Calculated properties

Task: estimate the PBEsol result for AgCl₆Cs₂Tl (space group No. 123).
Answer: formation enthalpy -1.3 eV per atom

Q: What does PBE give for H₃Rh (space group No. 167)?
A: The formation enthalpy is 0.1 eV per atom.

Task: estimate the PBEsol result for MoO₆W (space group No. 11).
Answer: formation enthalpy -2.1 eV per atom

Q: What does LDA give for FeGe₂Mn₅ (space group No. 38) (remark: doubtful: it includes the strain energy of another functional's geometry)?
A: The formation enthalpy is 0.3 eV per atom.

Q: What does PBEsol give for AlGa₃Sb₄ (space group No. 9)?
A: The formation enthalpy is -0.1 eV per atom.

Task: estimate the MACE-MPA-0 (machine-learned potential) result for CaNb₂O₆Pb (space group No. 123).
Answer: formation enthalpy -2.5 eV per atom

Task: estimate the SevenNet-0 (machine-learned potential) result for As₂Ga₇P₅ (space group No. 160).
Answer: formation enthalpy -0.4 eV per atom

Q: What does PBEsol give for F₄PbSn (space group No. 4) (remark: doubtful: it includes the strain energy of another functional's geometry)?
A: The formation enthalpy is -2.3 eV per atom.

Q: What does PBEsol give for L21 CoCu₂Sn?
A: The formation enthalpy is 0.2 eV per atom.

Task: estimate the PBEsol result for C₂HfO₃Zr₄ (space group No. 166).
Answer: formation enthalpy -2.1 eV per atom

Task: estimate the rev-vdW-DF2 result for AsPPbSn (space group No. 160).
Answer: formation enthalpy 0.1 eV per atom

Task: estimate the PBE result for In₂N₅Sc₂Y (space group No. 63) (remark: doubtful: it includes the strain energy of another functional's geometry).
Answer: formation enthalpy -0.9 eV per atom